Calculations on a substitutional lead impurity at the titanium site (Pb_Ti) in MoSe₈Ti₂W in Imm2 (sublattice concentration 1/4) with r²SCAN+D3(BJ) yield a lattice parameter a of 3.421 Å, a cell parameter along the b axis of 26.00 Å, a unit cell dimension c of 5.927 Å, an avg. dopant–NN distance (6 neighbors) of 2.798 Å and a relative change in volume per atom of 3.446 %.
Calculations on GeSi₇TaW₃ in P4mm with r²SCAN yield a DOS near EF (about ±0.4 eV) of 0.221 states/eV per atom.
With r²SCAN+rVV10+SOC, we obtain for a substitutional tin impurity at the zinc site (Sn_Zn) in IrMg₆Zn in I4/mmm (sublattice concentration 1/9) (remark: doubtful: it includes the strain energy of another functional's geometry) a ΔE_sub of 0.5 eV.
With optB86b-vdW, we obtain for Ti substituting for Sc (site 1 of 2) in Sc2GaAl3N6 in P4mm (1 in 8) (remark: doubtful: it includes the strain energy of another functional's geometry) a ΔE_sub of 0.5 eV.
Calculations on a neutral missing tin atom (V_Sn) in HfIrRhSn in I4̄m2 (32 atoms/cell) with HSE (remark: doubtful) yield a DOS near EF (about ±0.4 eV) of 0.258 states/eV per atom.
With r²SCAN+rVV10, we obtain for Sb₂Ti₈Zn in C2/m an average volume per atom of 17 Å3/atom.
Calculations on Cu₄InPd₇ (001) in P1̄ (thickness t = 19.8 Å) with HSE yield a DOS near EF (about ±0.2 eV) of 0.250 states/eV per atom.
With HSE, we obtain for a neutral strontium-on-lead antisite (Sr_Pb) in Cl₂O₂Pb₂Sr in C2/m (relative to the pure elements, supercell of 28 atoms) (remark: doubtful: it includes the strain energy of another functional's geometry) a ΔEf of -3.7 eV.
With LDA, we obtain for a sheet of ZrP2O6F2 in P-3m1 (1 layer) an ionization potential (IP) of 8.2 eV.
Calculations on a neutral missing zirconium atom (V_Zr) in NbNiPZr in P2₁/m (32 atoms/cell) with GGA-PBEsol yield a DOS near EF (about ±0.4 eV) of 0.772 states/eV per atom.
Calculations on a neutral missing beryllium atom (V_Be) (14-fold site) in Be₁₂Nb in I4/mmm (52 atoms/cell) with r²SCAN yield an average outward displacement of the defect's nearest neighbors of 0.016 Å and a largest atomic shift in the host crystal of 0.080 Å.
Calculations on the (100) surface of ZnSeF in C2 (6.8 Å film) with HSE06+BSE yield a binding energy of the lowest zero-momentum exciton of 1.816 eV and an E_opt (first bright exciton) of 2.112 eV.